DFT results

compound  space group  system  method  remark  result  measured
γ-GaSe  R3m  V substituting for Ga (site 2 of 2), 25% V  SCAN+rVV10  doubtful: the moment doesn't fit the electron count, so bands are partly filled on this k-mesh  total spin moment ms of the cell 2.445 μ_B; maximum site-projected spin moment 2.292 μ_B  -
IrRh5Al6  C2/m  Zn on the Al site (Zn_Al) (next to 2 Ir and 6 Rh), substitution level 1/18  LDA  doubtful: it includes the strain energy of another functional's geometry  energy of substitution 0.81 eV  -
rutile SnO2  P42/mnm  Mn on the Sn site (Mn_Sn), substitution level 1/8  r2SCANh  -  calculated largest eigenvalue gap in the neighborhood of the Fermi level 2.211 eV; calculated energy gap between occupied and unoccupied states 2.211 eV; total spin moment ms of the cell 3 μ_B; maximum site-projected spin moment 2.957 μ_B  undoped SnO2 (rutile, P42/mnm): band gap 3.5 eV
Ir2Si (111) surface  Fm-3m  12.9 Å thin film  HSE06  -  work function Φ 5.37 eV  -
Ti4Co7Ge6  Im-3m  Ir on the Ge site (Ir_Ge), substitution level 1/12  PBEsol  -  mean density of states in a window of roughly ±0.4 eV centred on EF 0.664 states/eV per atom  -
L12 NbRh3  -  -  HSE06  -  mean density of states in a window of roughly ±0.2 eV centred on EF 0.369 states/eV per atom; mean Fermi speed 6.870 10⁵ m/s  -
Ca2C3  Pnnm  -  r2SCAN  -  θD^el 307.9 K  -
Li2PbMnCl6  R-3  -  HISS  -  me* 1.10 m₀  -
YScInAl  P4mm  neutral Sc vacancy (V_Sc), cell size N_atoms = 32  PBEsol  -  mean density of states in a window of roughly ±0.4 eV centred on EF 0.607 states/eV per atom  -
Ca2Ni4ZnP3  C222  -  r2SCAN  -  mean density of states in a window of roughly ±0.4 eV centred on EF 0.513 states/eV per atom  -
Pb7S3SeTe3  Cm  neutral Pb-on-S antisite defect (Pb_S) (site 3 of 3), cell size N_atoms = 42  HSE06  doubtful: the moment doesn't fit the electron count, so bands are partly filled on this k-mesh  calculated energy gap between occupied and unoccupied states 0.000 eV; total spin moment ms of the cell 1.5 μ_B; maximum site-projected spin moment 0.368 μ_B  -
HfNb3C2N2  Cm  neutral C vacancy (V_C) (next to 2 Hf and 4 Nb), supercell size: 32 atoms, reference: pure elements  r2SCAN  -  ΔEf 1.34 eV  -
AuCu I  -  Be on the Cu site (Be_Cu), substitution level 1/16  r2SCAN+SOC  doubtful: it includes the strain energy of another functional's geometry  energy of substitution 0.07 eV  -
ceria (CeO2)  Fm-3m  neutral O vacancy (V_O), supercell of 48 atoms, under oxygen-rich conditions  MACE-MPA-0+D3(BJ) (machine-learned potential)  -  ΔEf 2.76 eV  -
Ga2Si2O7  C2/m  -  PBEsol  -  cell volume per atom 10.4 A^3/atom  -
ThIrAl  P-62m  (10-10) surface, 18.5 Å film  r2SCAN  -  surface energy σ 1.60 J/m2  -